NaCuHg2F8 [Cmmm] by r²SCAN => largest sphere-integrated spin magnetisation 1.17 Bohr magnetons
Ba2HfVS6 [Fm-3m] by r²SCAN => density of states at the Fermi energy 0.62 per eV per atom
La4Sb2PS [P2/m] by r2SCAN+rVV10 => density of states at the Fermi energy 0.30 per eV per atom
K3CeNb2O8 [P-3m1] by r2SCAN+U => net spin moment 0.07 μB/atom
Cu4SnP10 [R3m], 119Sn Mössbauer spectrum by r²SCAN => Sn IS vs. CaSnO3 or SnO2 2.52 mm/s, ΔEQ(Sn) 0.92 mm/s, EFG Vzz (Sn) -11.2 ×10²¹ V/m², asymmetry parameter of the electric field gradient at Sn 0.00
Cu3NiSe4 [P-43m] by r2SCAN + SOC => orbital contribution to the Ni magnetic moment with spins oriented along the a axis 0.073 Bohr magnetons, orbital magnetic moment of nickel with spins along the b axis 0.075 Bohr magnetons
Rb2Y2PaS6 [C2/m] by r2SCAN+rVV10 => shortest Pa–S bond length 2.74 angstrom, shortest Y–S bond length 2.75 angstrom, shortest Rb–S bond length 3.33 angstrom
CaAu2Zn9 [I4_1/amd] by r²SCAN => density of states at the Fermi energy 0.30 per eV per atom
Sr2RuO4 (distrontium ruthenate) [I4_1/acd] by r²SCAN => bulk modulus 145 GPa
Mg14FeVO16 [Pmmm] by r²SCAN => antiferromagnetic transition temperature 116 K, molecular-field ordering temperature 283 K, Curie-Weiss temperature θCW -265 K, width of the magnon spectrum 55 meV, maximum spin-wave velocity 21 km/s
BiMnS2Cl [Pnma] by r²SCAN => band gap pressure coefficient -0.3 meV/GPa, calculated volume deformation potential of the band gap aV 0.01 eV, volume dependence of the magnetic moment, ∂ln m/∂ln V 0.11, K 40.2 GPa
SrMgIn [P4/nmm] by r²SCAN => 5s orbital population per In atom (occupied states) 1.6, centroid of the occupied In 5s PDOS (EF = 0) -5.31 eV, 5p orbital population per In atom (occupied states) 3.6, centroid of the occupied In 5p PDOS (EF = 0) -1.32 eV
Sr2Pd4SnSb3 [P-4m2] by r²SCAN => volume-normalised absorption cross-section of a small spherical particle in water over 400–700 nm 32 μm²/μm³, volume-normalised absorption cross-section of a small spherical particle in water over 700–1350 nm 6.4 μm²/μm³
KCuAsO4 [I-4] by r²SCAN => net spin moment 0.14 μB/atom
Ba6Bi2ON [Fm-3m] by r2SCAN+rVV10 => volume-normalised absorption cross-section of a small spherical particle in water over 400–700 nm 8.6 μm²/μm³, volume-normalised absorption cross-section of a small spherical particle in water over 700–1350 nm 8.9 μm²/μm³
TaRuRhGe [I-4m2] by r²SCAN => magnitude of e²qQ/h at the Ge site 16.3 MHz, frequency of the uppermost Ge NQR line 2.71 MHz